Computed values

[HSE06-D3//r2SCAN+rVV10] CF2 adsorbed on GaAs(100)-(2×2), ending in As dimers with one H each, coverage 0.78 per nm², intact (remark: not checked against measurements; at best metastable, as a reacted form is lower in r2SCAN+rVV10; a bond of the surface opens): E_slab+ads − E_slab − E_ads,free = -1.26 eV
[r2SCAN+rVV10] Si_1 on Fe(100) (remark: this method missed its lab check on barriers): adatom migration barrier for hopping in the most favorable direction = 1.312 eV, activation barrier for atomic exchange between the adatom and the surface layer = 1.160 eV
[harmonic transition-state theory on optB88-vdW//rev-vdW-DF2] decomposition of SiH2Cl2* to SiHCl2* + H* over silicon-terminated Mo3Si(110) with preadsorbed chlorine (8.9 atoms/nm²), 1.35 nm² cell (remark: the same calculation in rev-vdW-DF2 missed its lab check on clean surfaces' barriers; it may split as it lands; the barrier may be too low, as DFT didn't follow the whole path): log10 of the forward rate coefficient in s⁻¹ at 200 °C = -10.8, log10 of the forward rate coefficient in s⁻¹ at 300 °C = -7.0, log10 of the forward rate coefficient in s⁻¹ at 400 °C = -4.4
[r2SCAN on r2SCAN+rVV10 geometries] Ru(0001) with a quarter monolayer of atomic oxygen adsorbed at hcp hollows in a (2×2) arrangement, C atom (bonded to 2 H, N and C) of intact adsorbed (3-aminopropyl)triethoxysilane, coverage 0.57 per nm²: initial-state Bader charge of C (no core hole) = 0.32 e, Bader charge of C with the core hole (hole charge included) = -0.77 e, extra electrons in the adsorbate's Bader volumes with the core hole relative to the ground state (overestimate of charge transfer) = 0.36
[harmonic transition-state theory on optB88-vdW//rev-vdW-DF2] surface reaction Mo(CO)5* → Mo(CO)4* + CO* on tetragonal MoSi2(110) (Mo/Si termination) (remark: the same calculation in rev-vdW-DF2 missed its lab check on barriers; a ligand is bound by another atom than usual; the barrier may be far too high, as the path may not begin at the reactant's lowest pose; no saddle, as the path falls straight to the products): base-10 logarithm of the per-site reverse rate constant in s⁻¹ at 300 °C and unit coverages = 1.4
[binary-encounter-Bethe (BEB) theory on G0W0 levels//ωB97X-D3(BJ)] gaseous Mo(C2Me2)(CO)5, name: (2-butyne)pentacarbonylmolybdenum (remark: not checked against measurements): total electron-impact ionization cross section at 8 eV = 0.173 Å², total electron-impact ionization cross section at 10 eV = 1.34 Å², total electron-impact ionization cross section at 12 eV = 2.68 Å², total electron-impact ionization cross section at 15 eV = 4.82 Å², total electron-impact ionization cross section at 20 eV = 11.1 Å², total electron-impact ionization cross section at 30 eV = 20.8 Å²
[r²SCAN] 4H-SiC, beryllium dopant on a silicon site adjacent to interstitial fluorine, 4H polytype, charge -1, C1 symmetry, atom: the defect's F, with 1 C and 1 Be as neighbours: highest local vibrational mode (LVM) frequency with only this atom allowed to move = 775 cm-1, ν̃_E (intermediate-stiffness axis, all other atoms fixed) = 273 cm-1, Einstein wavenumber along the softest principal axis (all other atoms fixed) = 139 cm-1
[r2SCAN+rVV10] Ir(100) slab, initially bare, with F surface coverage of 10.2 atoms per square nanometre, 1.18 nm² cell: broken back-bond count per simulation cell = 0
[HSE06 ΔSCF on r2SCAN geometries] sapphire (Al2O3), carbon dopant on an aluminum site adjacent to a hafnium dopant on an aluminum site, charge +2, atom: O with 1 C at 1.30 Å and 1 Al at 2.01 Å, 1.3 Å from the defect (remark: such values missed their lab check): O 1s core-level binding energy shift from the defect-free crystal = 3.15 eV
[RPBE on r2SCAN+rVV10 geometries] a shorted capacitor of polar (Pca21) HfO2 (001) between Ni-ended NiSi2(001) electrodes, 8 cation planes thick, fluorite-type NiSi2 strained to fit the film, abrupt single-domain model, polarization counted from cubic fluorite (remark: the same calculation in r2SCAN+rVV10 missed its lab check; the electrode is strained by up to 6.7%; includes any change in the interface's bonding): ΔφBn on switching P from pointing toward the electrode to pointing away from it = -0.51 eV
[RPBE//rev-vdW-DF2] reaction Hf(NH2)CpCl3* → Hf(HCl)Cp(NH)Cl2* on Hf/N-terminated HfN(100) (remark: the path's real top is probably higher; probably too high; only an estimate, as no saddle converged): activation barrier relative to the adsorbed reactant = 2.55 eV
[TASK] interstitial O near the interface of amorphous Al2O3 on amorphous InGa3Zn2O8, 0.2 Å into the amorphous InGa3Zn2O8 from interface 1, bonded to 1 O at charge +2, bonded to 2 Ga + 2 Zn at charge -2 (remark: one site in one model; includes a wider rearrangement of the stack; the defect moves or rebonds away from this site; its depth differs with its charge; the same calculation in HSE06 missed its lab check): effective correlation energy U for defect charge q = 0 = -0.70 eV
[r2SCAN on r2SCAN+rVV10 geometries] glassy GeO2, one triplet O2 molecule, at one cell's lowest site, centred 3.22 Å from the nearest atom of the undisturbed glass, closest contact O to O 3.14 Å (remark: not checked against measurements; a learned potential made the glass; the search can miss sites where the gas takes an electron or reacts): E(host + dissolved gas) − E(host) − E(free gas) = -0.10 eV
[PBE0-D3(BJ)//ωB97X-D3(BJ)] the gas-phase protolysis Ta(OH)2I3 + H2O → Ta(OH)3I2 + HI (remark: the same calculation in ωB97M-V missed its lab check on activation energies): relative enthalpy ΔH of the singlet TS in step 2 of 2 at 298 K (separated reactants as zero) = -27.0 kJ mol⁻¹
[RPBE] Pd located at the Σ7 (321)[-111] symmetrical tilt grain boundary in body-centred cubic Mo, one solute atom per 0.93 nm² (remark: the same calculation in r2SCAN missed its lab check): segregation energy at the most stable site, relative to a substitutional site in bulk Mo (negative = favorable segregation) = -0.99 eV
[harmonic transition-state theory on r2SCAN+rVV10//rev-vdW-DF2] HCOOH* → CHOH* + O* step on rhodium(111) carrying 2.5 preadsorbed N,N'-dimethylacetamidinate (Me-amd) ligands per nm², 1.57 nm² cell, Me-amd: N,N'-dimethylacetamidinate (remark: the same calculation in rev-vdW-DF2 missed its lab check on clean surfaces' barriers; the barrier may be too high, as the path starts above the reactants' lowest state; any barrier to entering the layer is left out; the slab's lower magnetic state isn't used): log10 of the unblocked reaction probability per gas-surface encounter at 300 °C (no blocking by the layer) = -4.3
[PBEsol] polar Pca2₁ phase of HfO2 with 6.25 cat.% Sr and compensating vacancies on 3.12% of O sites, clamped to the polar phase's (001) plane at 0% biaxial strain, in its own lowest orientation, one quasi-random Hf30Sr2O62 cell (remark: not checked against measurements): smallest pseudocubic lattice constant = 5.023 Å, intermediate axis length of the pseudocubic unit cell = 5.093 Å, largest pseudocubic lattice parameter = 5.254 Å
[rev-vdW-DF2 on r2SCAN+rVV10 geometries] amorphous TiSi2O6, one Ne atom (remark: not checked against measurements; a learned potential made the glass; in some cells counted from a lower form of the glass): E(host + gas) − E(host) − E(free gas) at the most stable site (median of 5 cells) = -0.10 eV
[r²SCAN] an Al vacancy near the interface of SiO2 on the polar faces of Al0.25Ga0.75N, 5.8 Å into the Al0.25Ga0.75N from interface 1, the metal face, (0001), of Al0.25Ga0.75N against SiO2, at a site bonded to 4 N, Fermi level at the VBM of Al0.25Ga0.75N, against fcc Al (remark: one site in one model; not converged with the cell's size; not checked against measurements): E_form(q = -2) = 11.84 eV
[PBE0-D3(BJ)//ωB97X-D3(BJ) (ωB97X-V for some structures)] the reactant complex of the gas-phase oxidative addition Ru(C6H6) + SiHCl3 → RuH(SiCl3)(C6H6), triplet (remark: not checked against measurements): enthalpy change from the free reactants at 298 K = -15.4 kJ mol⁻¹
[rev-vdW-DF2] α-cristobalite SiO2(101) surface with 4.9 single silanol groups per nm², band of the O-H stretch of hydrogen-bonded OH bonded to Hf and Si (one mode per cell) at the reacting site after the step O-H* + HfI4 → O-HfI3* + HI, 1.6 nm² cell (remark: the product may have lower forms): average bond length for the stretching mode = 0.992 Å
[r2SCAN+rVV10] glassy La2Hf2O7, reaction La-O + HCl → La-Cl + H-O of one molecule with one La-O bond, at one 2.41 Å bond picked for a low transition state and for a low product, with the attacked La bonded to 6 O, and the leaving O to 1 Hf and 2 La at angles of 86° and 117° to the bond, in the product (remark: a learned potential made the glass; other bonds change too; the molecule falls apart with no barrier; the attacked bond doesn't fully break): La···O separation of the attacked centre and the leaving atom = 2.89 Å, La(attacked)–Cl(molecule) distance = 3.22 Å, distance between the attacking molecule's chlorine and the transferring hydrogen = 3.54 Å, O···H distance (leaving atom to transferred atom) = 0.99 Å
[HSE06+rVV10 on r2SCAN+rVV10 geometries] single Zr atom on Se-deficient freestanding monolayer InSe, one Se atom removed from the top surface, where it lands from above, in a periodic sheet of 63 atoms: absolute HOMO level on the vacuum scale, atom side = -5.40 eV, LUMO energy referenced to vacuum at the atom-bearing face = -3.87 eV
[r²SCAN] amorphous GaZnO_x (Ga/Zn = 2/1), O atom (bonded to 3 Ga and 1 Zn; to 2 Ga and 1 Zn without the defect; 3.43 Å from the defect) at interstitial H (charge -1; as a hydroxyl; nearest metals Ga at 2.4 Å, Ga at 2.4 Å, Ga at 2.6 Å, Ga at 2.9 Å and Ga at 3.0 Å) (remark: not checked against measurements; a learned potential made the glass; metals trap two of the electrons; includes a lasting rearrangement of the glass; without the cell's charged background, about 0.2 eV higher per unit of positive charge; with the core hole its sign may differ): O 1s binding energy shift in the initial-state approximation, relative to the O mean in the pristine film = -0.07 eV, initial-state O 1s core-level shift (CLS) from the same atom's binding energy in the pristine structure = -0.16 eV
[PBEsol on rescaled r2SCAN geometries] Al [Fm-3m], interstitial S, under 1 bar each of H2S and H2, if no compound forms (remark: not checked against measurements): log10 of the sulfur solubility (atoms per host atom) at 100 °C = -26.1, log10 of the sulfur solubility (atoms per host atom) at 400 °C = -15.5, log10 of the sulfur solubility (atoms per host atom) at 800 °C = -10.5
[r²SCAN] amorphous In-Zn oxide (In:Zn = 1:3), Zn atom (bonded to 4 O; 3.37 Å from the defect) at an O vacancy holding one H (charge -1; as H on metal; the missing O was bonded to 3 In and 1 Zn; nearest metals Zn at 1.8 Å, In at 1.9 Å, Zn at 2.0 Å, In at 2.8 Å and In at 3.7 Å) (remark: such values missed their lab check; a learned potential made the glass; it may ionize in a larger cell; metals trap two of the electrons, and in HSE06 such forms are almost never as stable as charge +1; includes a lasting rearrangement of the glass): nuclear quadrupole coupling constant C_Q of ⁶⁷Zn = -32.7 MHz, electric field gradient asymmetry parameter = 0.21
[r²SCAN] a Ge vacancy near the interface of GeO2 on Ge(001), 3.5 Å into the Ge from interface 1, at a site bonded to 4 Ge (remark: one site in one model; one charge is only metastable; a nearby site is lower; a lower state of another sort isn't counted; not converged with the cell's size; the same calculation in HSE06 missed its lab check): thermodynamic transition level ε(+1/0) relative to the Ge valence band maximum = -0.49 eV, thermodynamic transition level ε(0/-1) relative to the Ge valence band maximum = -0.25 eV
[HSE06] GaN, indium dopant on a gallium site adjacent to the gallium vacancy, charge -2, spin 1/2, about Cs symmetry, nucleus: In with 4 N at 2.07 to 2.17 Å, part of the defect, 2.07 Å from the atom with the most spin (remark: the isotropic part lacks core polarization): smallest-magnitude principal value of the ¹¹⁵In hyperfine tensor = -157 MHz, indium-115 hyperfine tensor eigenvalue with the second-largest absolute value = -160 MHz, ¹¹⁵In HFC tensor principal value of greatest magnitude = -168 MHz
[TASK on r2SCAN geometries] InGaZnO4 in the R3m structure with 11.1% Y occupancy of the In positions (dopant density 1.4×10²¹ cm⁻³), crystal with Ga and Zn in separate layers, periodic array of neutral dopants, at the undoped r2SCAN lattice, no spin-orbit coupling (remark: the same calculation in HSE06 missed its lab check): calculated change in the gap between the host-like VBM and CBM on doping = 0.149 eV
[HSE06] H-decorated C_Si near the (001) Si–HfO2 interface, 3.2 Å into the Si from interface 1, the upper (001) face of Si against HfO2 (remark: one site in one model; the passivant doesn't stay bonded at the defect; its depth differs with its charge): net spin magnetic moment in charge state +1 = 0.00 μB
[r²SCAN] amorphous indium gallium zinc oxide with an atomic ratio of In:Ga:Zn = 1:4:1, Ga atom (bonded to 4 O; 2.92 Å from the defect) at an O vacancy holding two H (charge 0; as two H on metals; the missing O was bonded to 3 Ga; nearest metals Ga at 2.1 Å, Ga at 2.3 Å, Ga at 2.9 Å, Zn at 3.0 Å and Ga at 3.2 Å) (remark: such values missed their lab check; a learned potential made the glass; includes a lasting rearrangement of the glass): ⁷¹Ga C_Q = -16.8 MHz, electric field gradient asymmetry parameter = 0.64
[PBEsol ΔSCF on r2SCAN+rVV10 geometries] hydroxylated monoclinic HfO2(-111) surface (2.3 terminal OH/nm², 2.3 bridging OH/nm²), Cl atom (bonded to Ta, and to Hf of the surface; Cl-Ta 2.48 Å, Cl-surface Hf 2.62 Å) of intact adsorbed TaCl5, coverage 0.76 per nm² (remark: not checked against measurements; a bond of the surface opens): EB(Cl 2p3/2) minus mean EB of the 5 Cl bonded to Ta in gaseous TaCl5 = -1.75 eV